When a neutral N vacancy (next to 3 Al and 1 Ga) in GaAl2N3 in P63mc (48-atom cell) is calculated with GGA-PBEsol (remark: doubtful: the moment doesn't fit the electron count, so bands are partly filled on this k-mesh), the net spin moment of the cell is 0.500 μB and the largest spin moment on one atom is 0.045 μB.
We ran GGA-PBE on neutral V_In (site 3 of 3) in ordered In0.5Al0.5N in P3m1 (36-atom cell) and found that its net spin moment of the cell is 2.904 μB.